{"formula": "Ho on CdTe(110)", "xc": "DFT-r2SCAN", "interface energy [J/m²]": -2.01}
{"formula": "In deposited on InAlAs2(001)", "xc": "DFT-r2SCAN", "interface energy [J/m²]": 0.366}
{"formula": "Ti5Si3 deposited on Ge(100)", "xc": "DFT-r2SCAN", "interface energy [J/m²]": 0.829}
{"formula": "Ti5Si3 on ZnTe(001)", "xc": "DFT-r2SCAN", "interface energy [J/m²]": 0.970}
{"formula": "NiSi2 deposited on InAlAs2(110)", "xc": "DFT-r2SCAN", "interface energy [J/m²]": 1.02}
{"formula": "Pt2Si deposited on InGaAs2(110)", "xc": "DFT-r2SCAN", "interface energy [J/m²]": 0.714}
{"formula": "V deposited on AlGaSb2(001)", "xc": "DFT-r2SCAN", "interface energy [J/m²]": 0.731}
{"formula": "Pd deposited on Ge(100)", "xc": "DFT-r2SCAN", "interface energy [J/m²]": -2.53}
{"formula": "AuGa2 on AlGaSb2(110)", "xc": "DFT-r2SCAN", "interface energy [J/m²]": 0.511}
{"formula": "Hf2Si on Ge(111)", "xc": "DFT-r2SCAN", "interface energy [J/m²]": 0.691}
{"formula": "PtGe deposited on Si(100)", "xc": "DFT-r2SCAN", "interface energy [J/m²]": 0.319}
{"formula": "Nb deposited on CdZnTe2(110)", "xc": "DFT-r2SCAN", "interface energy [J/m²]": 0.714}